Calculated properties

alpha-beryllium hydride | revPBE+D3 | elastic stiffness coefficient c33 99.9 GPa | elastic stiffness coefficient c44 34.8 GPa | elastic stiffness coefficient c66 30.8 GPa